Formula, Symmetry, Case, Method, Result
ordered Sn₀.₂₅Si₀.₂₅Ge₀.₅, "P-3m1, trigonal", -, r²SCAN, "near-Fermi-level density of states (DOS, window half-width ≈ 0.2 eV) 0.029 states/eV per atom"
PtTiNb2S8, P3m1, "W substituting for Nb (site 2 of 2), 1 in 8", r²SCAN+D3(BJ), "near-Fermi-level density of states (DOS, window half-width ≈ 0.4 eV) 0.347 states/eV per atom"
GdO₄V, "I4₁/amd, tetragonal", "Ge_O, 1 in 24", r²SCAN, total magnetization of the cell 44 μ_B; maximum local spin moment 6.939 μ_B
AsPt₄S₆Se₅Zr₂, "Cm, monoclinic", close pair, rVV10, "near-Fermi-level density of states (DOS, window half-width ≈ 0.4 eV) 0.221 states/eV per atom"